Computed values

With GGA-PBE, we obtain for the (110) surface of rock-salt InN in Fm-3m (8.3 Å film) an electronic DOS in a window of about ±0.2 eV centered on the Fermi energy of 0.263 states/eV per atom.
With r²SCAN, we obtain for the TiVO₄(1 0 0) surface in P4̄2₁m, No. 113 (d_slab = 4.6 Å) an electronic DOS in a window of about ±0.2 eV centered on the Fermi energy of 0.249 states/eV per atom, a spin polarization around the Fermi energy of 100 % and a maximum spin magnetic moment on a single atom of 0.943 Bohr magnetons.
Calculations on the 3C-Ag(1 1 0) surface (d_slab = 4.2 Å) with revPBE yield a workfunction of 4.11 eV. As measured, the (110) surface of Ag (Fm-3m) has a work function of 4.52 eV (single crystal, (110) face, photoelectric).
Calculations on a 2D form of BN in P6̄m2, No. 187 (thickness of 2 layers) with r²SCAN+rVV10 yield a harmonic average of the effective mass of holes over crystal directions of 1.465 m_0.
With GGA-PBE, we obtain for the L12 PdPt₃(1 1 1) surface (d_slab = 4.6 Å) a workfunction of 5.54 eV.
Calculations on a (10-10) film of Hf (about 11 Å thick) with GGA-PBEsol yield an electronic DOS in a window of about ±0.2 eV centered on the Fermi energy of 1.258 states/eV per atom.
With HSE06@PBE, we obtain for the Au₂O₃(0 1 0) surface in Fdd2, No. 43 (d_slab = 13.0 Å) (remark: doubtful: the step to a band edge, which was taken from another method's bands, may not hold here) a conduction band minimum below the vacuum level of 6.41 eV.
Calculations on a neutral Nb vacancy in NbSi2 in P3212 (27-atom cell, Nb-rich) with GGA-PBEsol yield a ΔEf of 4.12 eV.